Simulation summary

Sc substituting for Ga in wurtzite GaN in P63mc (1 in 18) was studied in PBEsol, where its onset of strong absorption (10 per μm) equals 3.515 eV, its reflectance at 589 nm equals 20.96 %, its refractive index at 589 nm equals 2.689, its extinction coefficient at 589 nm equals 0.025 and its refractive index at 193 nm equals 2.598.
Within LDA, a neutral Sb vacancy (VSb) (next to 1 Al and 3 In) in AlAs$_{4}$In$_{6}$Sb$_{3}$ in R3m (42-atom supercell, referenced to the pure elements) (remark: doubtful: it includes the strain energy of another functional's geometry) is found to have a formation energy of 2.39 eV.
Within r2SCAN+rVV10, a Se substitutional on O (Se$_{\mathrm{O}}$) (site 3 of 4) in Ba$_{2}$O$_{4}$V in P2$_{1}$/c (1 out of 16) (remark: doubtful: it includes the strain energy of another functional's geometry) is found to have a substitution energy of 3.15 eV.
Within HSE06, HfZrTiNi4As2P2 in Pm (remark: doubtful: the average over energy may be far from the value at the Fermi level itself, and can even change the other way) is found to have a density of states within about 0.4 eV of the Fermi level of 0.178 states/eV per atom.